[DFT (PBE)] InAlO3 (R3c), +1.5% biaxial strain in the (0001) plane: energy relative to the unstrained structure = 6.007 meV/atom, mean in-plane stress σ_∥ (positive = tensile) = 6.263 GPa
[DFT (PBE)] hexagonal AlNiS₇Y₃ (P6₃, hexagonal), spins alternating (0001) planes: largest local spin magnetic moment μ_spin = 1.102 μ_B, total energy relative to the FM-initialised calculation = -54.38 meV per Ni atom
[rSCAN] hexagonal Cu₂Na (P6/mmm, hexagonal) (remark: doubtful): mean magnitude of the group velocity on the Fermi surface = 10.28 10⁵ m/s
[DFT (PBEsol)] orthorhombic PtSi₄Ta (Amm2, orthorhombic): ΔH_f = -0.22 eV/atom